DFT results

Mg2InAl (space group Pmmm) was studied in r2SCAN, where its plasma energy ħω_p equals 8.74 eV, its root mean square (RMS) electron velocity on the Fermi surface equals 13.0 ×10⁵ m/s, its ρλ equals 8.74 ×10⁻¹⁶ Ω m², its lowest free-carrier plasma energy equals 8.58 eV, its Drude plasma energy (maximum over directions) equals 8.83 eV and its electrical resistivity times electron mean free path (ρ·λ) for transport along the best axis equals 8.59 ×10⁻¹⁶ Ω m². Ca4Au5Ga3 (space group Cm) was studied in r2SCAN, where its plasma energy ħω_p equals 3.19 eV, its root mean square (RMS) electron velocity on the Fermi surface equals 4.69 ×10⁵ m/s, its ρλ equals 25.8 ×10⁻¹⁶ Ω m², its lowest free-carrier plasma energy equals 2.22 eV, its Drude plasma energy (maximum over directions) equals 4.09 eV and its electrical resistivity times electron mean free path (ρ·λ) for transport along the best axis equals 16.0 ×10⁻¹⁶ Ω m². Within r2SCAN, LaFe5Ga7 (space group Imm2) is found to have a plasma energy ħω_p of 3.52 eV, a root mean square (RMS) electron velocity on the Fermi surface of 3.91 ×10⁵ m/s, a ρλ of 19.2 ×10⁻¹⁶ Ω m², a lowest free-carrier plasma energy of 3.25 eV, a Drude plasma energy (maximum over directions) of 3.79 eV and an electrical resistivity times electron mean free path (ρ·λ) for transport along the best axis of 17.4 ×10⁻¹⁶ Ω m². Within r2SCAN, Ca2Pt3InSi4 (space group P-4m2) is found to have a plasma energy ħω_p of 5.23 eV, a root mean square (RMS) electron velocity on the Fermi surface of 7.56 ×10⁵ m/s, a ρλ of 14.0 ×10⁻¹⁶ Ω m², a lowest free-carrier plasma energy of 4.18 eV, a Drude plasma energy (maximum over directions) of 5.68 eV and an electrical resistivity times electron mean free path (ρ·λ) for transport along the best axis of 12.3 ×10⁻¹⁶ Ω m². PdAsSe (space group P2_13) was studied in r2SCAN, where its plasma energy ħω_p equals 3.52 eV, its root mean square (RMS) electron velocity on the Fermi surface equals 4.06 ×10⁵ m/s and its ρλ equals 17.9 ×10⁻¹⁶ Ω m². Within r2SCAN, Sn2P3O10 (space group P2_1/m) is found to have a plasma energy ħω_p of 1.26 eV, a root mean square (RMS) electron velocity on the Fermi surface of 2.69 ×10⁵ m/s, a ρλ of 86.7 ×10⁻¹⁶ Ω m², a lowest free-carrier plasma energy of 0.09 eV, a Drude plasma energy (maximum over directions) of 2.16 eV and an electrical resistivity times electron mean free path (ρ·λ) for transport along the best axis of 29.7 ×10⁻¹⁶ Ω m². Within r2SCAN, NdIrP (space group I4_1md) is found to have a plasma energy ħω_p of 3.46 eV, a root mean square (RMS) electron velocity on the Fermi surface of 4.15 ×10⁵ m/s, a ρλ of 17.9 ×10⁻¹⁶ Ω m², a lowest free-carrier plasma energy of 3.14 eV, a Drude plasma energy (maximum over directions) of 3.61 eV and an electrical resistivity times electron mean free path (ρ·λ) for transport along the best axis of 16.1 ×10⁻¹⁶ Ω m². 2H-silver nickel oxide (space group P6_3/mmc) was studied in r2SCAN+U, where its plasma energy ħω_p equals 3.10 eV, its root mean square (RMS) electron velocity on the Fermi surface equals 3.59 ×10⁵ m/s, its ρλ equals 19.2 ×10⁻¹⁶ Ω m², its lowest free-carrier plasma energy equals 2.47 eV, its Drude plasma energy (maximum over directions) equals 3.37 eV and its electrical resistivity times electron mean free path (ρ·λ) for transport along the best axis equals 16.3 ×10⁻¹⁶ Ω m². Ba6RhPdAu2 (space group R3) was studied in r2SCAN, where its plasma energy ħω_p equals 1.95 eV, its root mean square (RMS) electron velocity on the Fermi surface equals 2.84 ×10⁵ m/s, its ρλ equals 40.6 ×10⁻¹⁶ Ω m², its lowest free-carrier plasma energy equals 1.88 eV, its Drude plasma energy (maximum over directions) equals 2.09 eV and its electrical resistivity times electron mean free path (ρ·λ) for transport along the best axis equals 38.8 ×10⁻¹⁶ Ω m². Pd2Te3 (space group R-3m) was studied in r2SCAN+rVV10, where its plasma energy ħω_p equals 6.47 eV, its root mean square (RMS) electron velocity on the Fermi surface equals 8.49 ×10⁵ m/s, its ρλ equals 10.3 ×10⁻¹⁶ Ω m², its lowest free-carrier plasma energy equals 6.15 eV, its Drude plasma energy (maximum over directions) equals 6.63 eV and its electrical resistivity times electron mean free path (ρ·λ) for transport along the best axis equals 9.97 ×10⁻¹⁶ Ω m². Within r2SCAN, Ni6Ge2H (space group Fm-3m) is found to have a plasma energy ħω_p of 3.49 eV, a root mean square (RMS) electron velocity on the Fermi surface of 3.64 ×10⁵ m/s and a ρλ of 15.5 ×10⁻¹⁶ Ω m². Within r2SCAN, Fe21Al2B6 (space group Fm-3m) is found to have a plasma energy ħω_p of 2.96 eV, a root mean square (RMS) electron velocity on the Fermi surface of 2.27 ×10⁵ m/s, a ρλ of 17.0 ×10⁻¹⁶ Ω m² and a spin polarisation of the current of 72 %. Within r2SCAN, AgAu3Ga (space group P21/m) is found to have a plasma energy ħω_p of 6.93 eV, a root mean square (RMS) electron velocity on the Fermi surface of 10.3 ×10⁵ m/s, a ρλ of 11.1 ×10⁻¹⁶ Ω m², a lowest free-carrier plasma energy of 6.50 eV, a Drude plasma energy (maximum over directions) of 7.47 eV and an electrical resistivity times electron mean free path (ρ·λ) for transport along the best axis of 9.28 ×10⁻¹⁶ Ω m². ZrPtAg (space group I4mm) was studied in r2SCAN, where its plasma energy ħω_p equals 4.29 eV, its root mean square (RMS) electron velocity on the Fermi surface equals 5.95 ×10⁵ m/s, its ρλ equals 16.5 ×10⁻¹⁶ Ω m², its lowest free-carrier plasma energy equals 4.14 eV, its Drude plasma energy (maximum over directions) equals 4.37 eV and its electrical resistivity times electron mean free path (ρ·λ) for transport along the best axis equals 16.2 ×10⁻¹⁶ Ω m². Within r2SCAN, HfPdCu (space group P4/nmm) is found to have a plasma energy ħω_p of 4.29 eV, a root mean square (RMS) electron velocity on the Fermi surface of 5.86 ×10⁵ m/s, a ρλ of 16.8 ×10⁻¹⁶ Ω m², a lowest free-carrier plasma energy of 3.74 eV, a Drude plasma energy (maximum over directions) of 4.54 eV and an electrical resistivity times electron mean free path (ρ·λ) for transport along the best axis of 14.9 ×10⁻¹⁶ Ω m². BaRhZnGa (space group R3m) was studied in r2SCAN, where its plasma energy ħω_p equals 4.41 eV, its root mean square (RMS) electron velocity on the Fermi surface equals 5.67 ×10⁵ m/s, its ρλ equals 16.4 ×10⁻¹⁶ Ω m², its lowest free-carrier plasma energy equals 2.43 eV, its Drude plasma energy (maximum over directions) equals 5.12 eV and its electrical resistivity times electron mean free path (ρ·λ) for transport along the best axis equals 13.1 ×10⁻¹⁶ Ω m².